{"compound": "As2 Ca2 Cs1 K1", "space_group": "P4mm, #99", "method": "LDA+SOC", "formation energy [eV/atom]": -0.91}
{"compound": "Ga2 La1 Mg1 Ni2", "space_group": "P-3m1, #164", "method": "DFT-PBEsol", "formation energy [eV/atom]": -0.48}
{"compound": "Ag9 Cu1", "space_group": "P4/m, #83", "method": "DFT-PBEsol", "formation energy [eV/atom]": 0.03}
{"compound": "Mo1 Te8 Ti2 Zr1", "space_group": "P2/m, #10", "method": "mBEEF", "remark": "doubtful: it includes the strain energy of another functional's geometry", "formation energy [eV/atom]": -0.60}
{"compound": "Zr3TeS5", "space_group": "P31m", "method": "HSE06+D3(BJ)", "remark": "doubtful: it includes the strain energy of another functional's geometry", "formation energy [eV/atom]": -1.68}
{"compound": "Cu2 Ge12 La1 Sr1", "space_group": "I4/mmm, #139", "method": "DFT-PBEsol", "formation energy [eV/atom]": -0.08}
{"compound": "Cu4 Lu1 O8 Y1", "space_group": "I-4, #82", "method": "DFT-r2SCAN", "formation energy [eV/atom]": -1.93}
{"compound": "Re1 Se4 Zr1", "space_group": "Cmmm, #65", "method": "rMS-RPBEl", "formation energy [eV/atom]": -0.37}
{"compound": "Ga4 Mn1 Pt5", "space_group": "P4/mmm, #123", "method": "BEEF-vdW", "formation energy [eV/atom]": -0.48}
{"compound": "Ca3 Ge1 Ni7 Si1", "space_group": "R-3m, #166", "system": "ordering with R-3m symmetry, 100% of pairs unlike", "method": "DFT-PBEsol", "formation energy [eV/atom]": -0.39}
{"compound": "Au2 In1 La1 Zn2", "space_group": "C2/m, #12", "method": "r²SCAN+SOC", "formation energy [eV/atom]": -0.55}
{"compound": "La1 O4 Rb2 Y1", "space_group": "P2/m, #10", "method": "DFT-r2SCAN", "formation energy [eV/atom]": -2.93}
{"compound": "Cu1 Gd1 O3", "space_group": "R-3c, #167", "method": "DFT-r2SCAN", "formation energy [eV/atom]": -2.21}
{"compound": "MgZn2HgSTe3", "space_group": "Pm", "method": "DFT-r2SCAN", "formation energy [eV/atom]": -0.64}
{"compound": "Rh2CuAl4", "space_group": "I4/mmm", "method": "DFT-HSE06", "formation energy [eV/atom]": -0.53}
{"compound": "In1 Si1 Zr6", "space_group": "P-6m2, #187", "method": "DFT-r2SCAN", "formation energy [eV/atom]": -0.31}
{"compound": "Co3 Cu1", "space_group": "Pmmn, #59", "method": "DFT-PBEsol", "formation energy [eV/atom]": 0.11}
{"compound": "La3In2Ge4", "space_group": "C2/m", "method": "PET-OMAD-S (machine-learned potential)", "formation energy [eV/atom]": -0.62}
{"compound": "Br12 Na4 Pb3 Sn1", "space_group": "I4/m, #87", "method": "DFT-r2SCAN", "formation energy [eV/atom]": -1.30}
{"compound": "As1 In4 N1 P2", "space_group": "Pm, #6", "method": "DFT-PBEsol", "formation energy [eV/atom]": -0.06}
{"compound": "Cu2 Hf1 Mg1 Te4", "space_group": "I-42m, #121", "method": "DFT-PBEsol", "formation energy [eV/atom]": -0.35}
{"compound": "Pd3 V1", "space_group": "P63/mmc, #194", "method": "DFT-HSE06", "remark": "doubtful: it includes the strain energy of another functional's geometry", "formation energy [eV/atom]": -0.40}
{"compound": "As1 In3 P2", "space_group": "I4/mmm, #139", "method": "DFT-PBEsol", "formation energy [eV/atom]": -0.04}
{"compound": "Al1 Li1 O6 Sn2", "space_group": "Pmm2, #25", "method": "DFT-PBEsol", "formation energy [eV/atom]": -1.83}